Computed values

Calculations on AlH(CH3)2 + TiCl4 → AlH(CH3)Cl + Ti(CH3)Cl3 (gas-phase ligand exchange) with PW6B95-D3(BJ)//ωB97X-D3(BJ) (remark: not checked against measurements) yield an enthalpy of reaction at 298 K of -12.7 kJ/mol.
With r²SCAN-D4//ωB97X-D3(BJ), we obtain for the gas-phase insertion TaH3Cp2 + SiH2 → TaH2(SiH3)Cp2 (remark: the same calculation in ωB97M-V missed its lab check on transition metals' reaction enthalpies) an enthalpy of reaction at 298 K of -283.9 kJ/mol.
Calculations on Hf(C2H5)2F2 + Zn(C2H5)2 → Hf(C2H5)3F + Zn(C2H5)F (gas-phase ligand exchange) with CCSD(T)//ωB97X-D3(BJ) (remark: not checked against measurements) yield an enthalpy of reaction at 298 K of 128.3 kJ/mol.
With CCSD(T)//ωB97X-D3(BJ), we obtain for the gas-phase protolysis BBr(OH)2 + H2O → B(OH)3 + HBr an enthalpy of reaction at 298 K of -51.6 kJ/mol.